With DFT-HSE06, we obtain for MoGe2C3 in P3m1, no. 156 an E_f of 0.57 eV/atom.